Computed values

We ran DFT-LDA on Hf2GeSiO8 (C2/m) (remark: doubtful) and found that its lattice constant a is 9.116 Å.
We ran RPBE on neutral Sn(Ge) in monoclinic ordered Sn₀.₅Ge₀.₂₅Si₀.₂₅O₂ (P2) (48 atoms per supercell, pure elements as reference) (remark: doubtful: it includes the strain energy of another functional's geometry) and found that its defect formation energy is 1.43 eV.
When a nanosheet of hexagonal gallium(II) telluride (1-layer slab) is calculated with PBE+D3(BJ), the electron affinity is 3.81 eV.
When orthorhombic NbPt₂Al₃ (Pmc2₁) is calculated with DFT (PBEsol), the density of states within about 0.4 eV of the Fermi level is 0.465 states/eV per atom.
We ran DFT-LDA on orthorhombic MgCdHgTe₃ (Imm2) and found that its volume is 32.8 Å³/atom.
We ran DFT (PBE) on a (001)-oriented film of Ni₂Cu₃ (parent-cubic {110} orientation, thickness of about 12 Å, with replacement of the outermost copper by rhodium) and found that its density of states within about 0.2 eV of the Fermi level is 1.192 states/eV per atom, its spin polarisation near the Fermi level is -22.50 % and its largest spin moment on one atom is 0.533 μB.
When monoclinic ordered FeGe₀.₅Si₀.₅ (P2₁) is calculated with DFT (PBE), the energy of formation is -0.26 eV/atom.
We ran r2SCAN meta-GGA on a nanosheet of trigonal Sc₂Ge₂Se₅ (P3̄m1) (thickness of 2 layers) and found that its electron affinity is 4.89 eV.